Calculated properties

chalcopyrite copper aluminum diselenide (space group I-42d, tetragonal) by r2SCANh -> calculated band-gap energy 2.24 eV; vs measured: band gap 2.65 eV (chalcopyrite, 110 K, direct)
AgBi2O2I3 (space group P4/nmm) by HSE -> calculated band-gap energy 1.36 eV
rhombohedral AuCa₂O₂Br (space group R-3m, rhombohedral) by HSE -> calculated band-gap energy 4.07 eV
cubic Fe-Ir compound FeIr (space group Pm-3m, cubic) by r²SCAN -> calculated band-gap energy 0.00 eV
hexagonal strontium oxide (space group P6₃/mmc, hexagonal) by HSE -> calculated band-gap energy 4.68 eV; vs measured: SrO (NaCl type, Fm-3m): band gap 6.0 eV (approximate)
trigonal lithium tin telluride (LiSn₂Te₃) (space group P-3m1, trigonal) by r²SCAN -> calculated band-gap energy 0.00 eV
tetragonal potassium thallium sulfide (KTlS₂) (space group I4/mcm, tetragonal) by DD-r2SCANH with spin-orbit coupling -> calculated band-gap energy 2.99 eV
hexagonal lithium borohydride (space group P6₃mc, hexagonal) by HSE -> calculated band-gap energy 7.44 eV
monoclinic RuPtSiS₃ (space group P2₁, monoclinic) by HSE -> calculated band-gap energy 0.81 eV
monoclinic potassium hexahydridoaluminate (space group P2₁/c, monoclinic) by HSE -> calculated band-gap energy 4.04 eV
K2HgCdP2 (space group Ibam) by HSE -> calculated band-gap energy 0.80 eV
TlCN (space group R3m) by HSE -> calculated band-gap energy 3.37 eV
orthorhombic bismuth aluminum selenide (BiAl₄Se₅) (space group Pmm2, orthorhombic) by HSE -> calculated band-gap energy 1.57 eV
tetragonal lithium thallium oxide (LiTlO₂) (space group P-4m2, tetragonal) by HSE -> calculated band-gap energy 1.53 eV
monoclinic chromium(II) fluoride (space group P2₁/c, monoclinic) by r2SCANh -> calculated band-gap energy 3.15 eV
tetragonal cesium magnesium fluoride (Cs₃Mg₂F₇) (space group I4/mmm, tetragonal) by HSE -> calculated band-gap energy 8.61 eV
tetragonal silver gold sulfide (AgAuS₂) (space group P4₂/mmc, tetragonal) by HSE -> calculated band-gap energy 0.34 eV
orthorhombic francium calcium iodide (FrCaI₃) (space group Pnma, orthorhombic) by HSE -> calculated band-gap energy 4.93 eV
monoclinic barium magnesium telluride (BaMgTe₂) (space group P2/m, monoclinic) by HSEsol -> calculated band-gap energy 2.22 eV
trigonal Sr₂KSbI₂ (space group P-3m1, trigonal) by HSE -> calculated band-gap energy 2.00 eV
monoclinic lithium nickel oxide (Li₂NiO₃) (space group C2/m, monoclinic) by r2SCAN+U -> calculated band-gap energy 1.65 eV
trigonal cesium thorium chloride (Cs₂ThCl₆) (space group P-3m1, trigonal) by DD-r2SCANH with spin-orbit coupling -> calculated band-gap energy 8.13 eV
RbSbAs (space group C2/m) by HSE -> calculated band-gap energy 0.64 eV
3R-copper indium oxide by HSE -> calculated band-gap energy 1.69 eV